compound & system & theory & integrated spin magnetization in the atom's Voronoi volume [electrons] \\
\hline
silicon & pair made of substitutional Sn and substitutional N, charge 0, spin 1/2, about C3v symmetry, nucleus: Si with 4 Si at 2.35 to 2.37 Å, 7.63 Å from the atom with the most spin, mean of 3 alike & r2SCAN on HSE06 geometries & 0.006 \\